Crystal, Symmetry, Functional, Bulk modulus [GPa]
AlGa4As5, R3m, DFT (PBEsol), 70
WZrTa2C3, R3m, DFT (PBEsol), 285
Tl2MgSrCl6, R-3, HSE06 hybrid DFT, 24
TiBi2PbO6, R3, DFT (PBEsol), 84
AuCo2Hf, P4/mmm, PET-OMat-S (machine-learned potential), 170
Sr4TeSI2, P2/m, DFT (PBEsol), 31
HgRa2SeO6, Fm-3m, PET-MAD-S 1.6 (machine-learned potential), 97
TaTi2N3, Immm, DFT (PBEsol), 317